First-principles data

adatom-reconstructed clean Si(111)-2×2, reaction AsH3(g) → AsH2* + H* (dissociative adsorption; AsH2 goes to the Si adatom and H to the Si rest atom) at an adatom and the nearest rest atom (bare Si and bare Si), 1.54 nm² cell by r²SCAN+rVV10 (remark: not checked against measurements) -> adsorption energy before reaction, E(adsorbed) − E(separated) -0.30 eV, energy of reaction, from isolated reactants to product -2.12 eV